{"formula": "As2 Be1 Ca1", "sg": "P2_1/m, monoclinic", "xc": "r²SCAN", "density [g/cm³]": 4.31, "energy above competing phases [meV/atom]": 14, "cohesive energy [eV/atom]": 3.70, "states at Fermi level [per eV per atom]": 0.02}